DFT results

compound, symmetry, system, observed, theory, remark, result
IrSrO4, "Pnma, no. 62", -, -, DFT (r2SCAN), -, mean surface energy of the equilibrium shape 0.59 J/m²; share of the equilibrium shape on its main form of face 41 %; flatness of the equilibrium shape 1.2; elongation of the equilibrium shape 1.14; sphericity of the equilibrium shape 0.91; formation energy of a 5 nm particle -1.510 eV per atom
Y5Si4, "P21/c, no. 14", -, -, DFT (r2SCAN), -, shear modulus 44 GPa; Young's modulus 111 GPa
CdHgTi2B3, "P-3m1, no. 164", -, -, r2SCAN+rVV10, -, volume 12.7 Å³ per atom
uranium trialuminide (UAl3), "P63/mmc, no. 194", -, "UAl3 (AuCu3 type, Pm-3m): density = 6.8 g/cm³ (X-ray density)", DFT (r2SCAN), -, density 6.73 g/cm³; energy above competing phases 24 meV/atom; cohesive energy 4.32 eV/atom; states at Fermi level 0.72 per eV per atom
Fe6Ge2B, P-62m, -, -, DFT (r2SCAN), -, largest atomic moment 2.51 μB; magnetisation 1.56 T; size of the spin polarisation at Fermi level 72 %; lead of parallel spins over the best other order 38 meV per magnetic atom
ThY2O4ClF(01-12) surface, "P-3m1, no. 164", -, -, DFT (r2SCAN), perhaps lowered by a distortion, surface energy 0.56 J/m²
zinc tetrafluoroberyllate (ZnBeF4), "Cmcm, no. 63", -, -, DFT (r2SCAN), -, shear modulus 33 GPa; Young's modulus 83 GPa
BeCdSe2, "Pna21, no. 33", -, -, r2SCAN+rVV10, -, density 5.28 g/cm³; energy above competing phases 20 meV/atom; cohesive energy 3.47 eV/atom
In2Pd, "Pm-3m, no. 221", -, -, DFT (r2SCAN), -, bulk modulus 78 GPa
TaZnSi2N4, "P-6m2, no. 187", -, -, DFT (r2SCAN), -, formation energy -0.99 eV per atom
Ta4NbWRe4, I4/mmm, (100) surface, -, DFT (r2SCAN), -, surface energy 3.33 J/m²
Lu8Si4O21, "P1, no. 1", -, -, DD-r2SCANH with spin-orbit coupling, -, computed band gap 7.44 eV
Cd2Cs2O3, "P21/c, no. 14", -, -, hybrid DFT (HSE06), -, computed band gap 2.12 eV
RuZn8Mg31O40, "P4/m, no. 83", -, -, hybrid DFT (HSE06), -, computed band gap 2.23 eV
AlSi4C4N, "Pmn21, no. 31", -, -, DFT (r2SCAN), -, density 3.23 g/cm³; energy above competing phases 26 meV/atom; cohesive energy 6.29 eV/atom
iron rhodium (FeRh), "P4/nmm, no. 129", (111) face, -, DFT (r2SCAN), -, work function 4.63 eV
AlZnAsS, "R3m, no. 160", -, -, hybrid DFT (HSE06), -, formation energy -0.79 eV per atom
ZnAu3, "I4/mmm, no. 139", -, -, DFT (r2SCAN), -, density 16.34 g/cm³; energy above competing phases 28 meV/atom; cohesive energy 3.06 eV/atom; states at Fermi level 0.28 per eV per atom
LaYTi2S6, P21/m, -, -, hybrid DFT (HSE06), -, computed band gap 1.82 eV
SnMgNa2S4, "P2/m, no. 10", -, -, r2SCAN+rVV10, -, bulk modulus 54 GPa
ZnDyAsO, "R-3m, no. 166", -, -, "the study of doping limits (r2SCAN, against HSE06's band edges)", -, p-type doping limit above the valence-band top -1.08 eV; n-type doping limit below the conduction-band bottom 0.57 eV
SnMn3YB, "P6/mmm, no. 191", -, -, DFT (r2SCAN), -, net magnetic moment 1.17 μB per atom
strontium metaniobate (SrNb2O6), "P21/c, no. 14", -, -, DFT (r2SCAN), -, shear modulus 62 GPa; Young's modulus 159 GPa
Sc4Pb3O12, "P-1, no. 2", -, -, DFT (r2SCAN), -, density 6.96 g/cm³; energy above competing phases 23 meV/atom
Pd4Ni5, "C2/m, no. 12", -, -, DFT (r2SCAN), -, bulk modulus 179 GPa
SnAgCaKO4, "P21/c, no. 14", palladium-on-silver substitution (Pd_Ag), -, "the study of a defect (r2SCAN+rVV10, along one configuration coordinate)", -, room-temperature width of the acceptor's emission band 0.37 eV; defect's Huang-Rhys factor 6.7
ordered Cs1.5K1.5Ba2TaO6, "F222, no. 22", -, -, r2SCAN+rVV10, -, volume 19.6 Å³ per atom
Hf3NiCa4O12, "P-1, no. 2", -, -, r2SCAN+U, -, shear modulus 98 GPa; Young's modulus 247 GPa
Pd3Ni3Mo2W(001) surface, "Pbcm, no. 57", nonmagnetic calculation, -, DFT (r2SCAN), -, surface energy 2.05 J/m²
SrAl4O7, C2/c, -, -, hybrid DFT (HSE06), -, formation energy -3.17 eV per atom
Nb4P2S21, "C2, no. 5", hydrogen interstitial defect (H_i), -, the study of a defect in HSE06 (with r2SCAN+rVV10's lattice and size correction), -, "defect's acceptor level by HSE06, above the valence-band top 0.57 eV; defect's deepest level by HSE06, from the nearer band edge 0.57 eV; interstitial hydrogen's donor level below the conduction-band bottom, by HSE06 1.68 eV; formation energy of interstitial H⁺ at the valence-band top, from H2 gas, by HSE06 0.68 eV"
TiTaP3O12, "R-3, no. 148", -, -, DFT (r2SCAN), -, density 3.61 g/cm³; energy above competing phases -16 meV/atom; cohesive energy 6.10 eV/atom